Calculated properties

Crystal & Space group & Case & Method & Result \\
\hline
Fe₉AcSi₄ & P6₃/mmc, hexagonal & - & DFT (r2SCAN) & ΔH_f -0.27 eV atom⁻¹ \\
Pd₅Ba & Pnma, orthorhombic & - & DFT (r2SCAN) & magnetic moment per atom 0.00 μ_B/atom \\
Al₁₆Cu₁₅Si₄O₄₀ & Cm, monoclinic & - & r2SCAN+U+rVV10 & mass per unit volume 4.44 g/cc; E_hull (compound itself excluded from the hull) 64 meV per atom; DOS at E_F 0.08 per eV per atom \\
orthorhombic antiperovskite Ba₃SiO & - & La_Ba center & r2SCAN+rVV10, against HSE06's band edges & depth of the La donor level below the CBM 0.31 eV; depth of the defect's deepest level from the nearer band edge 0.16 eV \\